DFT results

Calculations on intermetallic Ba₅Ag₄Zn in #123 with r2SCAN yield a resistivity times mean free path along worst axis of 19.9 ×10⁻¹⁶ Ω m².

Calculations on Sr2Pd3ZnGe4 in P-4m2 with r2SCAN yield a resistivity times mean free path along worst axis of 26.4 ×10⁻¹⁶ Ω m².

With r2SCAN, we obtain for calcium yttrium indium nitride (CaY₂InN) in #123 a resistivity times mean free path along worst axis of 239 ×10⁻¹⁶ Ω m².

Calculations on Au1 C2 S1 Ti4 in #187 with r2SCAN yield a resistivity times mean free path along worst axis of 24.2 ×10⁻¹⁶ Ω m² and a spin polarisation of current of 9 %.

Calculations on Zr3NiBi in P21/m with r2SCAN yield a resistivity times mean free path along worst axis of 46.4 ×10⁻¹⁶ Ω m².

With r2SCAN, we obtain for titanium manganese silicide (Ti₃Mn₄Si₄) in #71 a resistivity times mean free path along worst axis of 44.6 ×10⁻¹⁶ Ω m².

Calculations on intermetallic BaSr₃In₃ in #166 with r2SCAN yield a resistivity times mean free path along worst axis of 26.7 ×10⁻¹⁶ Ω m².

With r2SCAN, we obtain for intermetallic LaRuGa₂ in #62 a resistivity times mean free path along worst axis of 143 ×10⁻¹⁶ Ω m².

Calculations on TmRu2Ge2 in I4/mmm with r2SCAN yield a resistivity times mean free path along worst axis of 18.9 ×10⁻¹⁶ Ω m².

With r2SCAN, we obtain for intermetallic Ti₂PtGa₂ in #127 a resistivity times mean free path along worst axis of 33.2 ×10⁻¹⁶ Ω m².

With r2SCAN, we obtain for TiPd6Sb in P4/mmm a resistivity times mean free path along worst axis of 29.3 ×10⁻¹⁶ Ω m².

With r2SCAN, we obtain for intermetallic MgAl in #88 a resistivity times mean free path along worst axis of 19.1 ×10⁻¹⁶ Ω m².